## TiN(111), with a full layer of NH in the places of the next N versus amorphous HfO2 with 6.7 OH per nm², initial uptake of MoO2Cl2 after the inhibitor (dimethylamino)trimethylsilane (100 Pa; a full layer wherever it stays), p_precursor = 10 Pa
transition-state theory on r2SCAN+rVV10 (no better than guessing on published processes) results
remark: this method missed its lab check on sticking probabilities; first steps on ideal surfaces, not a film's selectivity; one patch of a glass that a learned potential made; the limits are for a further step that takes 1 s or no time; this approach missed its lab check on selectivity
lower limit of log10 of the uptake rate on NH-covered TiN over that on HfO2 (250 °C): -2.4
upper limit of log10 of the uptake rate on NH-covered TiN over that on HfO2 (250 °C): 1.6